Calculations on tetragonal Ba4SnP4 [#137] with r2SCAN+rVV10 yield a shear elastic modulus of 20.1 GPa, an E of 52.3 GPa, a Poisson's ratio (μ) of 0.30, a density of 4.45 g/cm^3, a bulk modulus of 43.3 GPa and a universal anisotropy of 0.31.
Calculations on Sr6Ca7 [R-3m] with r2SCAN meta-GGA yield a shear elastic modulus of 8.8 GPa, an E of 22.0 GPa, a Poisson's ratio (μ) of 0.25, a density of 2.04 g/cm^3, a bulk modulus of 14.8 GPa and a universal anisotropy of 1.0.
Calculations on orthorhombic NbVFe [#38] with r2SCAN meta-GGA yield a shear elastic modulus of 80.8 GPa, an E of 211 GPa, a Poisson's ratio (μ) of 0.30, a density of 7.70 g/cm^3, a bulk modulus of 178 GPa and a universal anisotropy of 0.05.
Calculations on hexagonal lanthanum scandate [#194] with r2SCAN meta-GGA yield a shear elastic modulus of 63.1 GPa, an E of 166 GPa, a Poisson's ratio (μ) of 0.31, a density of 5.11 g/cm^3, a bulk modulus of 148 GPa and a universal anisotropy of 0.24. In the lab, LaScO3 (perovskite, Pnma) shows a density of 5.786 g/cm³ (from unit-cell volume).
With r2SCAN meta-GGA, we obtain for rhombohedral CoPd2Sn4 [#166] a shear elastic modulus of 33.1 GPa, an E of 88.9 GPa, a Poisson's ratio (μ) of 0.34, a density of 8.73 g/cm^3, a bulk modulus of 91.7 GPa and a universal anisotropy of 1.1.
Calculations on orthorhombic Ni12SiB5 [#71] with r2SCAN meta-GGA yield a shear elastic modulus of 96.4 GPa, an E of 256 GPa, a Poisson's ratio (μ) of 0.33, a density of 8.04 g/cm^3, a bulk modulus of 250 GPa and a universal anisotropy of 0.34.
Calculations on orthorhombic ScTe3 [#63] with r2SCAN+rVV10 yield a shear elastic modulus of 22.1 GPa, an E of 57.3 GPa, a Poisson's ratio (μ) of 0.30, a density of 6.34 g/cm^3, a bulk modulus of 42.1 GPa and a universal anisotropy of 2.7.
Calculations on tetragonal tin(IV) fluoride [#141] with r2SCAN meta-GGA yield a shear elastic modulus of 44.0 GPa, an E of 112 GPa, a Poisson's ratio (μ) of 0.27, a density of 5.48 g/cm^3, a bulk modulus of 66.6 GPa and a universal anisotropy of 2.2. When SnF4 (tetragonal, I4/mmm) is measured, the density is 4.78 g/cm³.
Calculations on monoclinic scandium oxyfluoride [#14] with r2SCAN meta-GGA yield a shear elastic modulus of 31.9 GPa, an E of 82.5 GPa, a Poisson's ratio (μ) of 0.29, a density of 3.60 g/cm^3, a bulk modulus of 27.5 GPa and a universal anisotropy of 19.
Calculations on orthorhombic Sr2PtAgSn2 [#26] with r2SCAN meta-GGA yield a shear elastic modulus of 28.1 GPa, an E of 73.1 GPa, a Poisson's ratio (μ) of 0.30, a density of 7.70 g/cm^3, a bulk modulus of 60.7 GPa and a universal anisotropy of 0.33.
With r2SCAN meta-GGA, we obtain for orthorhombic Ba4AuN [#63] a shear elastic modulus of 6.6 GPa, an E of 17.2 GPa, a Poisson's ratio (μ) of 0.31, a density of 5.00 g/cm^3, a bulk modulus of 14.5 GPa and a universal anisotropy of 0.44.
With r2SCAN meta-GGA, we obtain for HoOsB4 [Pbam] a shear elastic modulus of 196 GPa, an E of 467 GPa, a Poisson's ratio (μ) of 0.19, a density of 10.9 g/cm^3, a bulk modulus of 249 GPa and a universal anisotropy of 0.05.
Calculations on rhombohedral SrSc2Mg9 [#166] with r2SCAN meta-GGA yield a shear elastic modulus of 26.9 GPa, an E of 65.7 GPa, a Poisson's ratio (μ) of 0.22, a density of 2.16 g/cm^3, a bulk modulus of 38.9 GPa and a universal anisotropy of 0.06.
Calculations on orthorhombic Ni2Pd4As3 [#38] with r2SCAN meta-GGA yield a shear elastic modulus of 22.2 GPa, an E of 63.7 GPa, a Poisson's ratio (μ) of 0.43, a density of 9.82 g/cm^3, a bulk modulus of 155 GPa and a universal anisotropy of 2.1.
Calculations on triclinic C12H16AuNS [#2] with r2SCAN+rVV10 yield a shear elastic modulus of 5.4 GPa, an E of 13.9 GPa, a Poisson's ratio (μ) of 0.29, a density of 2.25 g/cm^3, a bulk modulus of 10.7 GPa and a universal anisotropy of 4.0.
With r2SCAN meta-GGA, we obtain for tetragonal MgPd4Au3 [#139] a shear elastic modulus of 46.2 GPa, an E of 126 GPa, a Poisson's ratio (μ) of 0.36, a density of 13.5 g/cm^3, a bulk modulus of 154 GPa and a universal anisotropy of 1.3.